Q: What does PBEsol give for HfZr3C2N2 in Pmmm?
A: The density of states within about 0.2 eV of the Fermi level is 0.244 states/eV per atom, the shear modulus (Hill average) is 188.8 GPa, the Young's modulus (Hill average) is 455.1 GPa, the Poisson's ratio (Hill average) is 0.205, the longitudinal speed of sound in a polycrystal is 7.687 km/s and the transverse speed of sound in a polycrystal is 4.680 km/s.

Task: estimate the PBEsol result for rhombohedral TiSi3C4 in R3m.
Answer: computed smallest direct gap 1.538 eV

Task: estimate the rev-vdW-DF2 result for gamma-InSe in R3m (+2.4% biaxial strain in the (0001) plane, other dimensions held).
Answer: energy relative to the unstrained cell 7.621 meV/atom and mean in-plane stress, positive in tension 1.733 GPa

Task: estimate the r2SCAN result for tetragonal SrAg2Te2 in I4/mmm (remark: without LO-TO splitting).
Answer: highest zone-center phonon 130 cm-1

Task: estimate the r2SCAN result for monoclinic Ta2Nb4Mo3W3 in Cm.
Answer: mean distance from Mo to its 8 nearest neighbours 2.784 Å and mean distance from W to its 8 nearest neighbours 2.794 Å

Task: estimate the HSE06 result for Ba2LaBiO6 in C2/m (remark: without LO-TO splitting).
Answer: highest zone-center phonon 666 cm-1

Q: What does PBEsol give for tetragonal CdSnZn2Te4 in I-4 (under uniaxial strain of +1.5% in the [001] direction)?
A: The energy relative to the unstrained cell is 0.395 meV/atom and the uniaxial stress, positive in tension is 0.260 GPa.

Task: estimate the HSE06 result for BaMg3 in P63/mmc.
Answer: density of states within about 0.2 eV of the Fermi level 0.684 states/eV per atom

Q: What does PET-OMat-S (machine-learned potential) give for LaZn2GaAl in Imm2?
A: The lowest optical phonon at the zone centre (negative if imaginary) is 73.71 cm⁻¹.

Q: What does r2SCAN give for rhombohedral CaCuAl4Ge2 in R-3m?
A: The formation energy is -0.38 eV/atom.

Q: What does PBEsol give for tetragonal Ag2AuSbTe4 in I-42m?
A: The bulk modulus is 51 GPa.

Task: estimate the GW (G0W0 from r²SCAN) result for rhombohedral LiFeF6 in R-3 (+1.8% [0001]/[11-20] shear strain).
Answer: computed band gap 5.47 eV

Task: estimate the r2SCAN result for Ba2LaRuO6 in R-3 (-0.75% biaxial strain in the (0001) plane) (remark: not the ground state).
Answer: computed band gap 1.00 eV

Q: What does r²SCAN+D3(BJ)-ATM give for orthorhombic NbWSnP in Imm2?
A: The volume is 17.6 Å³/atom.

Task: estimate the PET-OMAD-S (machine-learned potential) result for tetragonal TaHfRu6 in P4/mmm.
Answer: elastic constant C44 125.7 GPa, Poisson's ratio (Hill average) 0.338, longitudinal speed of sound in a polycrystal 5.318 km/s, transverse speed of sound in a polycrystal 2.634 km/s and elastic Debye temperature 360.4 K

Task: estimate the rVV10 result for hexagonal HgP2 in P63/mmc.
Answer: elastic constant C33 31.13 GPa, elastic constant C44 3.96 GPa and Poisson's ratio (Hill average) 0.288